PBE+U gives Rb2NaFe2F7 in I4/mmm a formation energy of -2.78 eV/atom.

DFT (PBEsol) gives beta-MoGe2 in I4/mmm a formation energy of -0.24 eV/atom.

DFT (PBE) gives TbNi3Ga2 in P6/mmm a formation energy of -0.55 eV/atom.

PET-OMAD-S (machine-learned potential) predicts that ordered Mg0.5Hg0.5Se in P-4m2 has a formation energy of -0.70 eV/atom.

r2SCAN meta-GGA gives ordered Ga0.8In0.2P0.8As0.2 in R3m (remark: doubtful: it includes the strain energy of another functional's geometry) a formation energy of -0.45 eV/atom.

PET-OMat-S (machine-learned potential) predicts that PtPdSi2 in Cc has a formation energy of -0.60 eV/atom.

PET-MAD-S 1.6+D3(BJ) (machine-learned potential) predicts that ordered InSe0.5S0.5 in P-6m2 has a formation energy of -0.71 eV/atom.

r2SCAN+D3(BJ) gives ordered In0.5Ga0.5S in R3m a formation energy of -0.77 eV/atom.

PET-OMat-S (machine-learned potential) gives La5Sn3 in P63/mcm a formation energy of -0.71 eV/atom.

Experimentally, MgF2 (P42/mnm) has a formation enthalpy of -1124.2 kJ/mol (298 K). PET-MAD-S 1.6 (machine-learned potential) gives MgF2 in Imma (started as C2/m) a formation energy of -3.70 eV/atom.

SevenNet-0 (machine-learned potential) predicts that La2Co2GaAs in Imm2 (remark: doubtful: it relaxed to a cell whose proportions differ from the given one's by over 8%) has a formation energy of -0.64 eV/atom.

PET-OMat-S (machine-learned potential) gives ordered In0.5Ga0.5S0.5Se0.5 in P3m1 (remark: doubtful: it includes the strain energy of another functional's geometry) a formation energy of -0.53 eV/atom.

DFT (PBE) gives La4Y2O9 in R3 (remark: doubtful: it includes the strain energy of another functional's geometry) a formation energy of -3.45 eV/atom.

r2SCAN meta-GGA predicts that Mg4SnO5 in R-3m (remark: doubtful: it includes the strain energy of another functional's geometry) has a formation energy of -2.44 eV/atom.

DFT (PBEsol) gives In3GaSb3As in Amm2 a formation energy of -0.07 eV/atom.

PET-MAD-S 1.6 (machine-learned potential) gives PbMgF4 in Pmn2_1 a formation energy of -3.06 eV/atom.

PW91 predicts that W3GaC in Pm-3m (remark: doubtful: it includes the strain energy of another functional's geometry) has a formation energy of 0.31 eV/atom.

SevenNet-l3i5 (machine-learned potential) gives TaSbO5 in I4mm a formation energy of -1.91 eV/atom.

DFT (PBE) predicts that ordered RuGe0.125Si0.875 in R3 has a formation energy of -0.58 eV/atom.

r2SCAN meta-GGA gives PbSiC2 in P3m1 (remark: doubtful: it includes the strain energy of another functional's geometry) a formation energy of 0.79 eV/atom.

PBE+D3(BJ) predicts that AlB3P4 in Imm2 has a formation energy of 0.25 eV/atom.

DFT (PBE) predicts that Sr2HfSnO6 in P4/mmm has a formation energy of -2.79 eV/atom.

PBE+U predicts that RbCoZrF7 in Cmcm has a formation energy of -3.40 eV/atom.

PET-OMAD-S (machine-learned potential) predicts that Ge2TiSiN4 in I-4 has a formation energy of -0.39 eV/atom.